DFT results

[r²SCAN on HSE06 geometries] Si, (Cu_i + Zn_Si) complex, charge 0, spin 1/2, about Cs symmetry, nucleus: Si with 4 Si at 2.36 to 2.37 Å, 2.36 Å from the atom with the most spin, mean of 2 alike (remark: the isotropic part lacks core polarization): Fermi-contact hyperfine coupling a for silicon-29 = -7.95 MHz, anisotropic part b of the silicon-29 hyperfine interaction (where A∥ = a + 2b) = -3.66 MHz